First-principles data

rev-vdW-DF2 predicts that the band of the O-H stretch of weakly hydrogen-bonded OH bonded to Si (2 modes per cell) at the reacting site before the step O-H* + O-MoOCl3* → (O)2MoOCl2* + HCl (earlier: MoOCl4 binds at O-H and loses Cl as HCl) on amorphous SiO2 with 4.1 OH per nm² (1.5 nm² cell) (remark: one small patch, and a learned potential made the glass) has an average length of the bonds undergoing the stretching vibration of 0.977 Å.